Computed values

vapor-phase conversion of SiH2(CH3)2 and OH into SiH(CH3)2 and H2O by an abstraction mechanism
functional: ωB97X-D3(BJ)
change in entropy from reactants to products at 298 K and 1 bar: 15.8 J/(mol K)
reaction zero-point energy change ΔE_ZPE: 8.5 kJ/mol